Simulation summary

Task: estimate the rVV10 result for C17H15NS4 [P1] (remark: doubtful: the cell isn't fully relaxed).
Answer: bulk modulus B 12 GPa

Q: What does HSE give for V2Ni4Ge5 [#72]?
A: The calculated VBM–CBM gap is 0.00 eV.

Q: What does r2SCAN+rVV10 give for AuNi3 [#194]?
A: The formation energy is 0.13 eV per atom.

Q: What does HSE give for CaSrCsO6I [#146]?
A: The lattice parameter a is 5.935 Å, the c-axis length is 16.82 Å, the density is 4.694 g/cm^3 and the mean distance to the closest neighbouring atom is 2.066 Å.